cubic BAs (#216), potassium interstitial (K$_{i}$); DD-RSH-CAM (remark: this charge state isn't settled); shortest K–As bond length, q = -1 2.44 Å
Ga7AlAs8 (F-43m), K on Al's site, an ordered alloy; r2SCAN meta-GGA; shortest K–As bond length, q = 0 2.82 Å; K dopant offset from the lattice site at q = 0 1.20 Å; shortest K–As bond length, q = -1 2.80 Å; K dopant offset from the lattice site at q = -1 1.02 Å; shortest K–As bond length, q = -2 2.86 Å; K dopant offset from the lattice site at q = -2 0.98 Å